bare Pnma-NiSi(010) (shortest cell edge along b), surface Si atom (bonded to 4 Ni and Si, and to Si of the adsorbate; 0.1 Å above the adsorbate-free surface's top heavy atom) beside reacted SiMeCl3 (split into CH3Cl2Si (on Ni and Si) and Cl (on Si)), coverage 0.89 per nm² / RPBE ΔSCF on r²SCAN+rVV10 geometries (remark: its lab check passed, but had no case like this; the thin slab distorts; the surface is metastable, as it has a lower form; other products may be lower) / core-level Si 2p3/2 binding energy (from the Fermi level, calibrated to one measured line) 99.27 eV / core-level Si 2p3/2 binding-energy shift (relative to the substrate's own line) -0.40 eV
a-GaZnO (Ga:Zn = 5:1), Ga atom (bonded to 4 O; 3.87 Å from the defect) at an O vacancy holding one H (charge +1; as H on metal; the missing O was bonded to 3 Ga; nearest metals Ga at 1.7 Å, Ga at 1.8 Å, Ga at 2.2 Å, Ga at 3.5 Å and Ga at 3.5 Å) / r²SCAN (remark: not checked against measurements; a learned potential made the glass; without the cell's charged background, about 0.2 eV higher per unit of positive charge; with the core hole its sign may differ) / initial-state Ga 1s binding-energy shift (relative to its element's mean in the defect-free film) 0.60 eV / initial-state Ga 1s binding-energy shift (relative to the same atom without the defect) 0.45 eV
a-InGaO (In:Ga = 2:1), O atom (neighbours Ga at 1.88 Å (which has 5 O), In at 2.05 Å (6 O), In at 2.18 Å (6 O); 2.75 Å from the defect) at interstitial H (charge -1; as H on metal; nearest metals Ga at 1.5 Å, Ga at 2.6 Å, Ga at 2.9 Å, In at 2.9 Å and In at 3.3 Å) / LAK ΔSCF on r²SCAN geometries (remark: not checked against measurements; a learned potential made the glass; usually not the lowest form at this charge; includes a lasting rearrangement of the glass; without the cell's charged background, about 0.2 eV higher per unit of positive charge) / core-level O 1s binding-energy shift (relative to its element's mean in the defect-free film) -0.90 eV
(100)-oriented 180° domain wall in tetragonal KNbO3, at -1% biaxial strain across the polar axis / r²SCAN+rVV10 / mean bond length of Nb (inside a domain) 2.003 Å / mean bond length of K (inside a domain) 2.826 Å / mean bond length of Nb (at the wall) 2.003 Å / mean bond length of K (at the wall) 2.825 Å / mean bond length of K (at the moving wall's transition state) 2.825 Å / mean bond length of Nb (at the moving wall's transition state) 1.997 Å
solid W(C6H5O)6 (C6H5O has SMILES [O-]c1ccccc1), molecular crystal, space group P21/c, 4 formula units per primitive cell / PBE0-D4//rev-vdW-DF2 (remark: the same calculation in rev-vdW-DF2 missed its lab check on differences between like compounds) / static sublimation energy (no vibrations) 198.3 kJ/mol / sublimation enthalpy at 298 K (estimated as the static energy minus 2RT) 193.3 kJ/mol / D4 dispersion part of the static sublimation energy 225.8 kJ/mol
gas-phase dissociation Al(O2CH)⁻ (rearranged) → Al + O2CH⁻ / ωB97M-V//ωB97X-D3(BJ) (remark: not checked against measurements; the ion is at best metastable) / dissociation energy at 0 K 1.99 eV
amorphous In-Ga-Zn oxide (In:Ga:Zn = 3:2:1) / HSE06 (remark: a learned potential made the glass) / share of the lowest empty state on In 31 % / share of the lowest empty state on Ga 11 % / share of the lowest empty state on Zn 6 % / share of the lowest empty state on O 52 %
dissociation of gas-phase MoSF3⁺ into MoSF2⁺ and F / ωB97M-V//ωB97X-D3(BJ) (remark: not checked against measurements) / dissociation energy at 0 K 4.93 eV